Computed values

We ran CCSD(T)//ωB97X-D3(BJ) on the appearance of Br⁺ from gaseous SiCl₂Br under electron impact (co-products: SiCl₂ + 2 e⁻) (remark: not checked against measurements) and found that its thermochemical threshold Eth(0 K) is 13.74 eV.